First-principles data

r²SCAN+rVV10 predicts that BaPt4Si6P6 in R-3 has a magnetization M of 0.00 μ_B/atom. r²SCAN predicts that the (111) surface of BiBO3 in Cc has a surface energy γ of 0.56 J m⁻².